Computed values

We ran PBEsol on AlGa₂N₃ [P6₃mc] (+1.12% shear, axes [0001] and [112̄0]) and found that its mean distance to the nearest neighbour is 1.917 Å, its shortest distance from Al to its first shell of neighbours is 1.897 Å and its longest distance from Al to its first shell of neighbours is 1.914 Å.

We ran WC on wurtzite MgS [P63mc] (started as Cmc21) and found that its computed smallest direct gap is 3.299 eV.

When Al₃Ga₅N₈ [Cm] (Cm-ordered, unlike-pair fraction 50%) is calculated with PET-MAD-S 1.6 (machine-learned potential), the volume is 11.0 Å³ per atom.

When SnSi11 [Cm] is calculated with PBE, the hole mass (harmonic mean over directions) is 0.213 m_e.